DFT results

Q: What does r²SCAN+rVV10 give for the reaction SiH4(g) → SiH3* + H* (dissociative adsorption) at two bonded surface atoms (bare Si and bare Si) on otherwise H-passivated Si(110) surface (1.25 nm² cell) (remark: not checked against measurements)?
A: The pre-reaction adsorption energy, negative when bound is -0.36 eV and the energy of the product relative to the separated reactants is -2.36 eV.